Computed values

P absorbed interstitially just beneath the RuAl(110) surface with Al/Ru termination, 1.3 × 10¹⁴ P atoms/cm², most stable position in the 2.15–4.3 Å depth range by rev-vdW-DF2 (remark: this method missed its lab check on pure metals; a host atom moved far off its site; metastable, as a structure with a displaced host atom lies lower) -> incorporation energy of P with μ_P = E(PH3) − 3/2 E(H2) (gas-phase molecules, negative when exothermic) 1.44 eV, energy with respect to surface-adsorbed P 3.57 eV